First-principles data

We ran r2SCAN+rVV10//rev-vdW-DF2 on the sublimation 1/2 Ga2(C8H14BO)2(Me)4(s) → GaBC10H20O(g) (C8H14BO has SMILES [O-]B1C2CCCC1CCC2) (molecular crystal, space group Ibam, 2 formula units per primitive cell) (remark: the same calculation in rev-vdW-DF2 missed its lab check on differences between like compounds) and found that its ΔE_sub (static, no vibrations) is 184.4 kJ/mol and its heat of sublimation at 298 K (approximated as static energy − 2RT) is 179.5 kJ/mol.

When the decomposition of adsorbed AlH(N(CH3)3) into adsorbed Al(N(CH3)3) and an adsorbed H atom on Ni(111) is calculated with rev-vdW-DF2 (remark: this method missed its lab check), the energy barrier for the surface reaction from the adsorbed initial state is 0.01 eV.

When the reaction O-SiH2(NHtBu)* + NH3 → O-SiH2(NH2)* + tBuNH2 (co-reactant's ligand exchange; following O-H* + SiH2(NHtBu)2 → O-SiH2(NHtBu)* + tBuNH2; the grafted Si is bonded to one O of the surface) on α-cristobalite SiO2(101) with 4.9 single silanols per nm² (1.63 nm² cell) is calculated with transition-state theory on HSE06-D3(BJ)//r2SCAN+rVV10 (remark: r2SCAN+rVV10 missed its lab check on barriers; a higher saddle may lie on the way; a lower path may exist; the products lie above the transition state), the log10 of the rate constant in s⁻¹ from the adsorbed state at 300 °C is 3.5 and the log10 of the rate constant in s⁻¹ from the adsorbed state at 400 °C is 4.7.

We ran LAK on r2SCAN geometries on an O atom (bonded to 2 In and 2 Zn; 3.46 Å from the defect) at an O vacancy (charge 0; the missing O was bonded to 2 In and 2 Zn; nearest metals Zn at 1.7 Å, In at 1.8 Å, In at 2.0 Å, Zn at 2.4 Å and Zn at 3.1 Å) in amorphous In-Ga-Zn oxide (In:Ga:Zn = 5:1:6) (remark: such values missed their lab check; a learned potential made the glass) and found that its ¹⁷O quadrupole coupling constant (C_Q) is 2.55 MHz.

We ran r2SCAN on an O atom (bonded to 4 Zn; 3.12 Å from the defect) at interstitial H (charge -1; as H on metal; nearest metals Zn at 1.7 Å, Zn at 1.8 Å, Zn at 2.4 Å, Zn at 2.6 Å and Zn at 2.6 Å) in amorphous phase of In-Ga-Zn-O with 1:1:4 cation stoichiometry (remark: not checked against measurements; a learned potential made the glass; usually not the lowest form at this charge; without the cell's charged background, about 0.2 eV higher per unit of positive charge; with the core hole its sign may differ) and found that its initial-state oxygen 1s core-electron binding energy minus its mean value in the film without defects is 0.04 eV and its O 1s binding energy shift in the initial-state approximation, relative to the same atom without the defect is 0.03 eV.

We ran PBEsol on HSE06 geometries on the model's 2 O atoms bonded to three In and one Zn in the amorphous InGaZnO4 in a stack of non-crystalline SiO2 layer over a non-crystalline InGaZnO4 underlayer (remark: atoms' shifts narrowly missed their lab check; one small model of the interface) and found that its avg. initial-state O 1s CLS vs. mean BE in the a-InGaZnO4 interior is 0.02 eV, its lower end of the range of initial-state O 1s binding energy shifts from the average line inside the amorphous InGaZnO4 is -0.02 eV and its maximum initial-state O 1s XPS chemical shift, measured from the mean peak position inside the amorphous InGaZnO4 is 0.06 eV.

When an O atom (bonded to C and Ge; O-C 1.41 Å, O-Ge 1.88 Å) of gaseous bis(1-dimethylamino-2-methyl-2-propoxo)germanium (Ge(dmamp)2) (isolated molecule) is calculated with r2SCAN ΔSCF on r2SCAN+rVV10 geometries, the O 1s binding energy (referenced to the vacuum level, calibrated to one measured line) is 535.57 eV, the O 1s binding energy shift relative to O bonded to 2 H in gas-phase H2O is -4.33 eV, the initial-state term of ΔE_B(O 1s) relative to O attached to 2 H in H2O gas is -1.57 eV and the final-state relaxation contribution to the O 1s chemical shift from oxygen bonded to 2 hydrogen atoms in the free H2O molecule is -2.76 eV.

When a P–H defect pair (P_Si–H_i) in 4H-carborundum [#186] (on the hexagonal site of Si, net spin 1 μB at charge +1 and 0 μB at charge 0, in a metastable form at charge 0) is calculated with HISS + one-dimensional multiphonon theory with HSE06 coupling (remark: one charge is never the lowest (negative U); from an extrapolated curve; other routes probably dominate; such values missed their lab check badly, and real capture can be far faster), the electron-capture cross section of the +1 charge state at 300 K, direct multiphonon process is 2.1e-21 cm².

When wurtzite Al0.75Sc0.25N with Y on 16.7% of the cation sites ((0001) film at +2% biaxial strain, one quasi-random Al28Sc12Y8N48 cell) is calculated with r2SCAN+rVV10, the effective CN of N is 3.6 and the mean bond distance of N to its bonded neighbours is 1.988 Å.

We ran PBEsol on r2SCAN geometries on Co_Al at the (112) APB in ruthenium monoaluminide (RuAl) [#221] (with a shift of 1/2[11-1], after sliding sideways from the ideal structure) (remark: not checked against measurements; this method finds another magnetic state) and found that its E_seg at the site nearest the fault plane, negative for binding is -0.794 eV.

We ran r2SCAN on rock-salt tin monophosphide (r2SCAN structure) and found that its Sharvin conductance per unit area through the (001) plane is 0.727 ×10¹⁵ S/m², its Sharvin conductance per unit area through the (110) plane is 0.831 ×10¹⁵ S/m² and its Sharvin conductance per unit area through the (111) plane is 0.875 ×10¹⁵ S/m².

When C on Zn's site in ZnTe [F-43m] (with the pure elements as reservoirs) is calculated with r2SCAN+rVV10 with HSE06 band edges (remark: not checked against measurements), the midgap formation energy is 5.83 eV and the defect charge state q (E_F at midgap) is 0.00 e.